{"formula": "GaCaSrSbO6", "sg": "I-4", "xc": "mBEEF", "remark": "doubtful: the cell and its end members may not have kept one structure", "ΔE_mix vs. I4/m Sr2GaSbO6 and I4/m Ca2GaSbO6 [meV per atom]": 5.127}